Measurements on bulk MgSiN2 (Pna21) find a band gap of 5.6 eV (X-ray emission and absorption). The (110) surface of chalcopyrite MgSiN2 (I-42d) (9.8 Å film) was studied in LDA, where its calculated energy band gap equals 2.62 eV. Within GGA-PBE, intermetallic Mn3Zn2Al(110) surface (P4/mmm, no. 123) (film thickness 3.9 Å) is found to have a net spin moment of 1.85 μ_B/atom. Within LAK, a fluorine-on-oxygen substitution (FO) (next to 1 Hf and 2 Zr) in ordered Hf0.5Zr0.5O2 (I-4m2, no. 119) (25% F doping) is found to have a total spin moment m_s of the cell of 0.977 Bohr magnetons and a maximum spin magnetic moment on a single atom of 0.695 Bohr magnetons. Ti2PBr (P-6m2) was studied in SevenNet-l3i5 (machine-learned potential) (remark: doubtful: it relaxed to a cell whose proportions differ from the given one's by over 8%), where its E_f equals -0.92 eV/atom. ordered GaP0.8As0.2 (Cm, no. 8) was studied in PBE+D3(BJ) (remark: doubtful: it includes the strain energy of another functional's geometry), where its E_f equals -0.41 eV/atom. The (111) surface of Au (Fm-3m) (7.2 Å film) was studied in GGA-PBE, where its DOS near E_F (about ±0.2 eV) equals 0.324 states/eV per atom. SnGeSi2O8 (P1, no. 1) was studied in MACE-MPA-0+D3(BJ) (machine-learned potential), where its Debye temperature from elastic wave velocities equals 335.0 K. Within LDA, a 2D form of 1T-TiSe2 (number of layers: 1) is found to have a work function of 5.60 eV.